Computed values

Th11O12Te10 (space group I4/mmm) | r²SCAN+rVV10 | E_form: -3.05 eV atom⁻¹
intermetallic FeNi2 (space group I4/mmm) | r2SCAN meta-GGA | E_form: -0.07 eV atom⁻¹
Sr4Y6Si6O25 (space group P-6) | r2SCAN meta-GGA | E_form: -3.48 eV atom⁻¹
manganese gallium germanide Mn3GaGe4 (space group P-4n2) | r2SCAN meta-GGA | E_form: 0.02 eV atom⁻¹
intermetallic Ni7Pd5 (space group C2/m) | r2SCAN meta-GGA | E_form: 0.06 eV atom⁻¹
Zr2AsTe2 (space group R-3m) | rev-vdW-DF2 | E_form: -1.04 eV atom⁻¹
ruthenium osmium phosphide RuOsP (space group Pnma) | r2SCAN meta-GGA | E_form: -0.18 eV atom⁻¹
VO(AsO4) (space group P4/nmm) | r²SCAN+rVV10 | E_form: -1.87 eV atom⁻¹
TlBiO3 (space group Pca21) | r²SCAN+rVV10 | E_form: -1.05 eV atom⁻¹
CoSi3P4 (space group I-42m) | r2SCAN meta-GGA | E_form: -0.20 eV atom⁻¹
ordered BeSn0.5Ge0.5As2 (space group P2221) | r²SCAN+rVV10 | E_form: -0.24 eV atom⁻¹
intermetallic LaPd2Pb (space group Pmma) | r2SCAN meta-GGA | E_form: -0.77 eV atom⁻¹
CaUZr22O24N16 (space group Pm) | r²SCANh | E_form: -2.90 eV atom⁻¹
intermetallic Ti2BeZn (space group Fm-3m) | r2SCAN meta-GGA | E_form: -0.15 eV atom⁻¹
nickel iridium antimonide Ni11Ir24Sb (space group Pmmm) | r2SCAN meta-GGA | E_form: 0.04 eV atom⁻¹
titanium tin carbide Ti4Sn2C3 (space group P-3m1) | r2SCAN meta-GGA | E_form: -0.73 eV atom⁻¹